W3P2N [R32] / HSE06 hybrid DFT (remark: doubtful: it includes the strain energy of another functional's geometry) / energy of mixing ΔE_mix (reference states: WN and WP, both in space group P-6m2): 255.5 meV/atom